DFT results

## TaIrCuAl5 (P3m1)
PBEsol results
electronic DOS in a window of about ±0.2 eV centered on the Fermi energy: 0.439 states/eV per atom

## PdV2S2Se4 (C2/m)
r²SCAN+D3(BJ) results
E_form: -0.70 eV atom⁻¹

## tetragonal Ga1 Mo1 Zr4 (P4/mcc)
r2SCAN results
elastic constant C33: 163.2 GPa
elastic constant C44: 45.39 GPa
νH: 0.365
speed of sound (longitudinal, polycrystalline): 4.808 km s⁻¹
transverse acoustic velocity vT in polycrystalline form: 2.219 km s⁻¹
Debye characteristic temperature from elastic data: 271.1 K

## trigonal S2 Se2 Ti1 W1 (P-3m1)
HSE06 results
computed band gap Eg: 0.00 eV

## cubic Al1 Cr4 Cu1 Se8 (F-43m), uniaxially strained by +2% along [110]
HSE06 results
maximum site-projected spin moment: 3.203 Bohr magnetons

## cubic Li1 Nb1 Ru1 Si1 (F-43m)
PET-OMat-S (machine-learned potential) results
remark: without LO-TO splitting
ω_max(Γ): 453 1/cm

## MgFePd6 (P4/mmm), +1% biaxial strain in the (001) plane
r2SCAN results
electronic DOS in a window of about ±0.2 eV centered on the Fermi energy: 0.746 states/eV per atom
electron spin polarization in an energy window around EF: -27.09 %
maximum site-projected spin moment: 3.456 Bohr magnetons

## C28H10F8Se4 (P21/c)
HSE06+D3 results
density: 2.226 g/cm3
mean nearest-neighbour distance: 1.286 angstrom
unit-cell parameter a: 6.269 angstrom
cell length b: 5.190 angstrom
unit cell dimension c: 37.67 angstrom
lattice angle β of the conventional cell: 97.64 deg